Calculated properties

At the HSE06 on r2SCAN geometries level, an O atom (bonded to 1 In, 1 Ga and 1 Zn; to 2 In, 1 Ga and 1 Zn without the defect; 3.06 Å from the defect) at an O vacancy holding two H (charge 0; as two H on metals; the missing O was bonded to 2 In and 1 Ga; nearest metals Ga at 1.8 Å, In at 2.3 Å, Zn at 2.8 Å, In at 2.9 Å and Zn at 3.5 Å) in amorphous InGaZnO4 (cooled at 270 K/ps) (remark: such values missed their lab check; a learned potential made the glass; includes a lasting rearrangement of the glass) shows a C_Q (e²qQ/h) of ¹⁷O of 3.32 MHz.